DFT (r2SCAN) predicts that Tb2OSeF2 in P63/m, hexagonal has a frequency of the strongest IR mode of 450 cm-1, an absolute infrared intensity of the most intense band of 677 km/mol, a sum of infrared (IR) band intensities of 2906 km/mol and a max. polar LO freq. of 534 cm-1.
r2SCAN+U and HSE06 predicts that Mg5VO6 in C2/m, monoclinic has a frequency of the strongest IR mode of 408 cm-1, an absolute infrared intensity of the most intense band of 1654 km/mol, a sum of infrared (IR) band intensities of 7059 km/mol and a max. polar LO freq. of 707 cm-1.
DFT (r2SCAN) predicts that Zn2InPN4 in Pmn21, orthorhombic has a frequency of the strongest IR mode of 832 cm-1, an absolute infrared intensity of the most intense band of 1464 km/mol, a sum of infrared (IR) band intensities of 7941 km/mol and a max. polar LO freq. of 959 cm-1.
DFT (r2SCAN) predicts that pyrochlore calcium pyrotantalate has a frequency of the strongest IR mode of 333 cm-1, an absolute infrared intensity of the most intense band of 5929 km/mol, a sum of infrared (IR) band intensities of 17252 km/mol and a max. polar LO freq. of 779 cm-1.
r2SCAN+rVV10 and r2SCAN gives CuAsO4 in C2/m a frequency of the strongest IR mode of 531 cm-1, an absolute infrared intensity of the most intense band of 1655 km/mol, a sum of infrared (IR) band intensities of 3923 km/mol and a max. polar LO freq. of 753 cm-1.
r2SCAN+U and HSE06 gives sodium manganese silicate (Na2MnSiO4) in Pc, monoclinic a frequency of the strongest IR mode of 880 cm-1, an absolute infrared intensity of the most intense band of 747 km/mol, a sum of infrared (IR) band intensities of 3886 km/mol and a max. polar LO freq. of 983 cm-1.
DFT (r2SCAN) gives K3VO(CO3)(O2)2 in Cm, monoclinic a frequency of the strongest IR mode of 1580 cm-1, an absolute infrared intensity of the most intense band of 1468 km/mol, a sum of infrared (IR) band intensities of 4697 km/mol and a max. polar LO freq. of 1628 cm-1.
DFT (r2SCAN) gives Sr(IO3)2·H2O in C2/c a frequency of the strongest IR mode of 3588 cm-1, an absolute infrared intensity of the most intense band of 1496 km/mol, a sum of infrared (IR) band intensities of 6997 km/mol and a max. polar LO freq. of 3606 cm-1.
r2SCAN+rVV10 and r2SCAN predicts that CdZnTeSe in Cc, monoclinic has a frequency of the strongest IR mode of 175 cm-1, an absolute infrared intensity of the most intense band of 142 km/mol, a sum of infrared (IR) band intensities of 619 km/mol and a max. polar LO freq. of 229 cm-1.
DFT (r2SCAN) predicts that Sr5Si2N6 in C2/c has a frequency of the strongest IR mode of 806 cm-1, an absolute infrared intensity of the most intense band of 2355 km/mol, a sum of infrared (IR) band intensities of 12848 km/mol and a max. polar LO freq. of 889 cm-1.
DFT (r2SCAN) predicts that Na2MoO2F4 in P21/c, monoclinic has a frequency of the strongest IR mode of 946 cm-1, an absolute infrared intensity of the most intense band of 471 km/mol, a sum of infrared (IR) band intensities of 2540 km/mol and a max. polar LO freq. of 1024 cm-1.
DFT (r2SCAN) gives antifluorite lithium telluride a frequency of the strongest IR mode of 251 cm-1, an absolute infrared intensity of the most intense band of 915 km/mol, a sum of infrared (IR) band intensities of 915 km/mol and a max. polar LO freq. of 334 cm-1.
DFT (r2SCAN) predicts that Ba3SrO4 in Cmmm, orthorhombic has a frequency of the strongest IR mode of 91 cm-1, an absolute infrared intensity of the most intense band of 1125 km/mol, a sum of infrared (IR) band intensities of 5782 km/mol and a max. polar LO freq. of 423 cm-1.
r2SCAN+rVV10 and r2SCAN gives magnesium telluride (MgTe) in R-3m, rhombohedral a frequency of the strongest IR mode of 248 cm-1, an absolute infrared intensity of the most intense band of 365 km/mol, a sum of infrared (IR) band intensities of 440 km/mol and a max. polar LO freq. of 298 cm-1. Experiment gives MgTe (phase not stated) a zone-centre LO phonon of 292 cm⁻¹ (300 K, Raman spectroscopy).
r2SCAN+rVV10 and r2SCAN gives KPt2Se3 in R-3m, rhombohedral a frequency of the strongest IR mode of 228 cm-1, an absolute infrared intensity of the most intense band of 115 km/mol, a sum of infrared (IR) band intensities of 293 km/mol and a max. polar LO freq. of 232 cm-1.
r2SCAN+rVV10 and r2SCAN predicts that Ca6Sb2AsP in P21/c has a frequency of the strongest IR mode of 285 cm-1, an absolute infrared intensity of the most intense band of 551 km/mol, a sum of infrared (IR) band intensities of 3966 km/mol and a max. polar LO freq. of 321 cm-1.
DFT (r2SCAN) gives orthorhombic perovskite praseodymium indate a frequency of the strongest IR mode of 378 cm-1, an absolute infrared intensity of the most intense band of 663 km/mol, a sum of infrared (IR) band intensities of 3957 km/mol and a max. polar LO freq. of 618 cm-1.
r2SCAN+U and HSE06 predicts that CaMn3(P2O7)2 in P21/c, monoclinic has a frequency of the strongest IR mode of 1000 cm-1, an absolute infrared intensity of the most intense band of 1363 km/mol, a sum of infrared (IR) band intensities of 14993 km/mol and a max. polar LO freq. of 1230 cm-1.
r2SCAN+U and HSE06 gives BaSr2CoO5 in I4/mcm, tetragonal a frequency of the strongest IR mode of 665 cm-1, an absolute infrared intensity of the most intense band of 993 km/mol, a sum of infrared (IR) band intensities of 5395 km/mol and a max. polar LO freq. of 746 cm-1.
r2SCAN+U and HSE06 predicts that orthorhombic GdMn2O5 has a frequency of the strongest IR mode of 435 cm-1, an absolute infrared intensity of the most intense band of 1713 km/mol, a sum of infrared (IR) band intensities of 6995 km/mol and a max. polar LO freq. of 725 cm-1.
DFT (r2SCAN) gives Y3AlS6 in Cmc21 a frequency of the strongest IR mode of 455 cm-1, an absolute infrared intensity of the most intense band of 474 km/mol, a sum of infrared (IR) band intensities of 5087 km/mol and a max. polar LO freq. of 484 cm-1.
r2SCAN+rVV10 and HSE06 gives Au3Sb2F18 in P21/c a frequency of the strongest IR mode of 545 cm-1, an absolute infrared intensity of the most intense band of 650 km/mol, a sum of infrared (IR) band intensities of 4648 km/mol and a max. polar LO freq. of 702 cm-1.
DFT (r2SCAN) gives Al4GeO8 in C2/m, monoclinic a frequency of the strongest IR mode of 661 cm-1, an absolute infrared intensity of the most intense band of 2112 km/mol, a sum of infrared (IR) band intensities of 9880 km/mol and a max. polar LO freq. of 947 cm-1.
DFT (r2SCAN) gives Li6Sr3Ta2O11 in Pmma a frequency of the strongest IR mode of 309 cm-1, an absolute infrared intensity of the most intense band of 1443 km/mol, a sum of infrared (IR) band intensities of 15322 km/mol and a max. polar LO freq. of 825 cm-1.